Relaxed structures from a DFT study of BF3 adsorbed on bare Pd(111)

They can include metastable forms and reference structures, such as a clean host or a free molecule. Learned potentials proposed many of the starting structures, and made any amorphous part.

A slab (BF3Pd64), relaxed in r2SCAN+rVV10 with the first 32 atoms held:
68
Lattice="11.0037 0 0 -5.5019 9.5295 0 0 0 24" pbc="T T F"
Pd 0 1.589 5
Pd 2.751 1.589 5
Pd 5.503 1.589 5
Pd 8.254 1.589 5
Pd -1.375 3.971 5
Pd 1.375 3.971 5
Pd 4.127 3.971 5
Pd 6.878 3.971 5
Pd -2.751 6.354 5
Pd 0 6.354 5
Pd 2.751 6.354 5
Pd 5.503 6.354 5
Pd -4.127 8.736 5
Pd -1.375 8.736 5
Pd 1.375 8.736 5
Pd 4.127 8.736 5
Pd 1.375 0.794 7.246
Pd 4.127 0.794 7.246
Pd 6.878 0.794 7.246
Pd 9.629 0.794 7.246
Pd 0 3.177 7.246
Pd 2.751 3.177 7.246
Pd 5.503 3.177 7.246
Pd 8.254 3.177 7.246
Pd -1.375 5.559 7.246
Pd 1.375 5.559 7.246
Pd 4.127 5.559 7.246
Pd 6.878 5.559 7.246
Pd -2.751 7.942 7.246
Pd 0 7.942 7.246
Pd 2.751 7.942 7.246
Pd 5.503 7.942 7.246
Pd 0.001 0 9.48
Pd 2.752 0 9.479
Pd 5.503 0 9.482
Pd 8.255 0 9.479
Pd -1.374 2.382 9.48
Pd 1.377 2.382 9.48
Pd 4.128 2.382 9.48
Pd 6.879 2.382 9.48
Pd -2.749 4.764 9.481
Pd 0.001 4.764 9.479
Pd 2.752 4.765 9.48
Pd 5.503 4.764 9.48
Pd -4.125 7.147 9.481
Pd -1.374 7.147 9.481
Pd 1.376 7.147 9.481
Pd 4.128 7.147 9.48
Pd 0.012 1.582 11.737
Pd 2.762 1.583 11.737
Pd 5.513 1.585 11.738
Pd 8.265 1.583 11.737
Pd -1.365 3.964 11.737
Pd 1.387 3.964 11.737
Pd 4.138 3.965 11.737
Pd 6.888 3.965 11.737
Pd -2.742 6.346 11.739
Pd 0.012 6.344 11.736
Pd 2.764 6.346 11.739
Pd 5.513 6.347 11.738
Pd -4.116 8.729 11.737
Pd -1.367 8.731 11.737
Pd 1.389 8.731 11.736
Pd 4.139 8.729 11.737
B 0.002 7.949 14.648
F 0.009 6.633 14.688
F -1.14 8.601 14.689
F 1.139 8.613 14.688

A slab (BF3Pd64), relaxed in r2SCAN+rVV10 with the first 32 atoms held:
68
Lattice="11.0037 0 0 -5.5019 9.5295 0 0 0 24" pbc="T T F"
Pd 0 1.589 5
Pd 2.751 1.589 5
Pd 5.503 1.589 5
Pd 8.254 1.589 5
Pd -1.375 3.971 5
Pd 1.375 3.971 5
Pd 4.127 3.971 5
Pd 6.878 3.971 5
Pd -2.751 6.354 5
Pd 0 6.354 5
Pd 2.751 6.354 5
Pd 5.503 6.354 5
Pd -4.127 8.736 5
Pd -1.375 8.736 5
Pd 1.375 8.736 5
Pd 4.127 8.736 5
Pd 1.375 0.794 7.246
Pd 4.127 0.794 7.246
Pd 6.878 0.794 7.246
Pd 9.629 0.794 7.246
Pd 0 3.177 7.246
Pd 2.751 3.177 7.246
Pd 5.503 3.177 7.246
Pd 8.254 3.177 7.246
Pd -1.375 5.559 7.246
Pd 1.375 5.559 7.246
Pd 4.127 5.559 7.246
Pd 6.878 5.559 7.246
Pd -2.751 7.942 7.246
Pd 0 7.942 7.246
Pd 2.751 7.942 7.246
Pd 5.503 7.942 7.246
Pd 0.001 0 9.481
Pd 2.752 0 9.48
Pd 5.504 0 9.48
Pd 8.254 0 9.48
Pd -1.374 2.382 9.48
Pd 1.377 2.382 9.48
Pd 4.128 2.382 9.48
Pd 6.879 2.382 9.48
Pd -2.749 4.764 9.48
Pd 0.001 4.764 9.48
Pd 2.752 4.765 9.48
Pd 5.503 4.765 9.481
Pd -4.125 7.147 9.48
Pd -1.374 7.147 9.483
Pd 1.377 7.147 9.48
Pd 4.128 7.147 9.48
Pd 0.011 1.582 11.738
Pd 2.762 1.583 11.737
Pd 5.514 1.583 11.737
Pd 8.264 1.582 11.737
Pd -1.364 3.963 11.737
Pd 1.387 3.964 11.737
Pd 4.138 3.965 11.737
Pd 6.888 3.964 11.737
Pd -2.743 6.346 11.737
Pd 0.014 6.345 11.738
Pd 2.763 6.347 11.737
Pd 5.512 6.347 11.737
Pd -4.116 8.73 11.737
Pd -1.365 8.733 11.737
Pd 1.388 8.73 11.737
Pd 4.138 8.73 11.738
F -2.472 6.489 14.69
F -0.194 6.458 14.697
B -1.324 7.131 14.654
F -1.306 8.447 14.691

A slab (BF3Pd64), relaxed in r2SCAN+rVV10 with the first 32 atoms held:
68
Lattice="11.0037 0 0 -5.5019 9.5295 0 0 0 24" pbc="T T F"
Pd 0 1.589 5
Pd 2.751 1.589 5
Pd 5.503 1.589 5
Pd 8.254 1.589 5
Pd -1.375 3.971 5
Pd 1.375 3.971 5
Pd 4.127 3.971 5
Pd 6.878 3.971 5
Pd -2.751 6.354 5
Pd 0 6.354 5
Pd 2.751 6.354 5
Pd 5.503 6.354 5
Pd -4.127 8.736 5
Pd -1.375 8.736 5
Pd 1.375 8.736 5
Pd 4.127 8.736 5
Pd 1.375 0.794 7.246
Pd 4.127 0.794 7.246
Pd 6.878 0.794 7.246
Pd 9.629 0.794 7.246
Pd 0 3.177 7.246
Pd 2.751 3.177 7.246
Pd 5.503 3.177 7.246
Pd 8.254 3.177 7.246
Pd -1.375 5.559 7.246
Pd 1.375 5.559 7.246
Pd 4.127 5.559 7.246
Pd 6.878 5.559 7.246
Pd -2.751 7.942 7.246
Pd 0 7.942 7.246
Pd 2.751 7.942 7.246
Pd 5.503 7.942 7.246
Pd 0.001 0 9.481
Pd 2.752 0 9.48
Pd 5.503 0 9.48
Pd 8.254 0 9.48
Pd -1.374 2.382 9.48
Pd 1.377 2.382 9.48
Pd 4.128 2.382 9.48
Pd 6.879 2.382 9.48
Pd -2.749 4.764 9.48
Pd 0.001 4.764 9.48
Pd 2.752 4.765 9.48
Pd 5.503 4.764 9.481
Pd -4.125 7.147 9.48
Pd -1.374 7.147 9.483
Pd 1.377 7.147 9.479
Pd 4.128 7.147 9.48
Pd 0.011 1.582 11.738
Pd 2.761 1.583 11.737
Pd 5.514 1.583 11.737
Pd 8.264 1.582 11.737
Pd -1.364 3.963 11.737
Pd 1.387 3.964 11.738
Pd 4.137 3.965 11.737
Pd 6.888 3.963 11.737
Pd -2.743 6.345 11.737
Pd 0.014 6.345 11.737
Pd 2.763 6.347 11.737
Pd 5.512 6.347 11.737
Pd -4.116 8.73 11.737
Pd -1.365 8.733 11.737
Pd 1.388 8.73 11.737
Pd 4.138 8.729 11.738
F -2.447 6.419 14.691
F -0.169 6.487 14.696
B -1.328 7.11 14.653
F -1.368 8.426 14.689

A slab (BF3Pd64), relaxed in rev-vdW-DF2 with the first 32 atoms held:
68
Lattice="11.0752 0 0 -5.5376 9.5914 0 0 0 24.156" pbc="T T F"
Pd 0 1.599 5.033
Pd 2.769 1.599 5.033
Pd 5.539 1.599 5.033
Pd 8.308 1.599 5.033
Pd -1.384 3.997 5.033
Pd 1.384 3.997 5.033
Pd 4.154 3.997 5.033
Pd 6.923 3.997 5.033
Pd -2.769 6.395 5.033
Pd 0 6.395 5.033
Pd 2.769 6.395 5.033
Pd 5.539 6.395 5.033
Pd -4.154 8.793 5.033
Pd -1.384 8.793 5.033
Pd 1.384 8.793 5.033
Pd 4.154 8.793 5.033
Pd 1.384 0.799 7.293
Pd 4.154 0.799 7.293
Pd 6.923 0.799 7.293
Pd 9.692 0.799 7.293
Pd 0 3.198 7.293
Pd 2.769 3.198 7.293
Pd 5.539 3.198 7.293
Pd 8.308 3.198 7.293
Pd -1.384 5.595 7.293
Pd 1.384 5.595 7.293
Pd 4.154 5.595 7.293
Pd 6.923 5.595 7.293
Pd -2.769 7.994 7.293
Pd 0 7.994 7.293
Pd 2.769 7.994 7.293
Pd 5.539 7.994 7.293
Pd 2.766 0.002 9.54
Pd 5.535 0.002 9.54
Pd 8.304 0.002 9.541
Pd 11.072 0.002 9.541
Pd 1.381 2.4 9.539
Pd 4.15 2.4 9.54
Pd 6.92 2.4 9.539
Pd 9.688 2.4 9.54
Pd -0.003 4.798 9.541
Pd 2.766 4.798 9.54
Pd 5.535 4.798 9.54
Pd 8.304 4.798 9.54
Pd -1.387 7.195 9.539
Pd 1.381 7.196 9.54
Pd 4.15 7.196 9.54
Pd 6.919 7.196 9.54
Pd 0.002 1.598 11.809
Pd 2.77 1.599 11.806
Pd 5.541 1.599 11.806
Pd 8.309 1.598 11.808
Pd -1.382 3.996 11.809
Pd 1.387 3.996 11.809
Pd 4.155 3.997 11.809
Pd 6.924 3.996 11.808
Pd -2.767 6.394 11.808
Pd 0.002 6.394 11.808
Pd 2.771 6.394 11.809
Pd 5.54 6.394 11.808
Pd -4.152 8.791 11.809
Pd -1.382 8.79 11.806
Pd 1.387 8.791 11.81
Pd 4.155 8.791 11.809
B 4.155 0.774 14.969
F 3.008 1.435 14.989
F 5.302 1.438 14.992
F -1.381 9.041 14.996

A slab (BF3Pd64), relaxed in vdW-DF2 with the first 32 atoms held:
68
Lattice="11.5682 0 0 -5.7841 10.0183 0 0 0 25.2312" pbc="T T F"
Pd 0 1.671 5.256
Pd 2.892 1.671 5.256
Pd 5.785 1.671 5.256
Pd 8.677 1.671 5.256
Pd -1.446 4.175 5.256
Pd 1.445 4.175 5.256
Pd 4.339 4.175 5.256
Pd 7.231 4.175 5.256
Pd -2.892 6.68 5.256
Pd 0 6.68 5.256
Pd 2.892 6.68 5.256
Pd 5.785 6.68 5.256
Pd -4.339 9.184 5.256
Pd -1.446 9.184 5.256
Pd 1.445 9.184 5.256
Pd 4.339 9.184 5.256
Pd 1.445 0.835 7.618
Pd 4.339 0.835 7.618
Pd 7.231 0.835 7.618
Pd 10.123 0.835 7.618
Pd 0 3.34 7.618
Pd 2.892 3.34 7.618
Pd 5.785 3.34 7.618
Pd 8.677 3.34 7.618
Pd -1.446 5.844 7.618
Pd 1.445 5.844 7.618
Pd 4.339 5.844 7.618
Pd 7.231 5.844 7.618
Pd -2.892 8.349 7.618
Pd 0 8.349 7.618
Pd 2.892 8.349 7.618
Pd 5.785 8.349 7.618
Pd -0.001 0.001 9.964
Pd 2.891 0.001 9.962
Pd 5.783 0.001 9.962
Pd 8.675 0.001 9.963
Pd -1.447 2.505 9.963
Pd 1.444 2.506 9.96
Pd 4.337 2.506 9.962
Pd 7.231 2.506 9.96
Pd -2.893 5.01 9.963
Pd -0.001 5.01 9.963
Pd 2.891 5.01 9.963
Pd 5.783 5.01 9.963
Pd -4.339 7.515 9.963
Pd -1.447 7.513 9.961
Pd 1.445 7.515 9.963
Pd 4.337 7.515 9.963
Pd 0.007 1.666 12.331
Pd 2.898 1.667 12.326
Pd 5.793 1.666 12.326
Pd 8.684 1.665 12.331
Pd -1.438 4.17 12.331
Pd 1.454 4.17 12.331
Pd 4.345 4.171 12.332
Pd 7.237 4.17 12.331
Pd -2.885 6.675 12.331
Pd 0.008 6.675 12.331
Pd 2.9 6.675 12.331
Pd 5.791 6.675 12.331
Pd -4.331 9.179 12.332
Pd -1.438 9.178 12.326
Pd 1.454 9.179 12.332
Pd 4.346 9.179 12.331
B 4.341 0.864 15.644
F 3.187 1.527 15.651
F 5.492 1.533 15.656
F -1.44 9.552 15.665
